Simulation summary

Calculations on ClV⁺ in 3C-SiC with side Sn and back Ge at (+0.3, +2, −2)% strain with r2SCAN hyperfine tensor yield a b(¹³C) at C1 of 20.5 MHz.